{"formula": "HgxMn1−xSe (x = 0.25)", "sg": "F-43m", "case": "disordered solid solution", "xc": "r²SCAN+rVV10", "mean Hg–Se NN distance [Å]": 2.66, "mean Mn–Se NN distance [Å]": 2.52}
{"formula": "ZnSnxGe1−xP2 (x = 0.5)", "sg": "I-42d", "case": "disordered solid solution", "xc": "r²SCAN", "mean Sn–P NN distance [Å]": 2.50, "mean Ge–P NN distance [Å]": 2.35}
{"formula": "Mo3Si0.5Ga0.5", "sg": "Pm-3n", "case": "disordered solid solution", "xc": "r²SCAN", "mean Mo–Si NN distance [Å]": 2.74, "mean Mo–Ga NN distance [Å]": 2.76}
{"formula": "SnS1−xTex (x = 0.5)", "sg": "Pnma", "case": "disordered solid solution", "xc": "r²SCAN+rVV10", "mean Sn–S NN distance [Å]": 2.65, "mean Sn–Te NN distance [Å]": 2.96}
{"formula": "HfN1−xCx (x = 0.767)", "sg": "Fm-3m", "case": "disordered solid solution", "xc": "r²SCAN", "mean Hf–N NN distance [Å]": 2.32, "mean Hf–C NN distance [Å]": 2.30}
{"formula": "LuVxCo1−xO3 (x = 0.25)", "sg": "Pnma", "case": "disordered solid solution", "xc": "r²SCAN+U", "mean V–O NN distance [Å]": 1.97, "mean Co–O NN distance [Å]": 1.95}
{"formula": "V3Si0.75Ga0.25", "sg": "Pm-3n", "case": "disordered solid solution", "xc": "r²SCAN", "mean V–Si NN distance [Å]": 2.62, "mean V–Ga NN distance [Å]": 2.67}
{"formula": "CdxMg1−xCN2 (x = 0.733)", "sg": "R-3m", "case": "disordered solid solution", "xc": "r²SCAN", "mean Cd–N NN distance [Å]": 2.37, "mean Mg–N NN distance [Å]": 2.22}
{"formula": "Cu2Zn0.75Co0.25GeS4", "sg": "I-42m", "case": "disordered solid solution", "xc": "r²SCAN", "mean Zn–S NN distance [Å]": 2.35, "mean Co–S NN distance [Å]": 2.29}
{"formula": "WxMo1−xC (x = 0.233)", "sg": "P-6m2", "case": "disordered solid solution", "xc": "r²SCAN", "mean W–C NN distance [Å]": 2.19, "mean Mo–C NN distance [Å]": 2.20}
{"formula": "ZnTe1−xSx (x = 0.889)", "sg": "F-43m", "case": "disordered solid solution", "xc": "r²SCAN+rVV10", "mean Zn–Te NN distance [Å]": 2.56, "mean Zn–S NN distance [Å]": 2.34}
{"formula": "CaVxSn1−xO3 (x = 0.875)", "sg": "Pnma", "case": "disordered solid solution", "xc": "r²SCAN+U", "mean V–O NN distance [Å]": 1.94, "mean Sn–O NN distance [Å]": 2.03}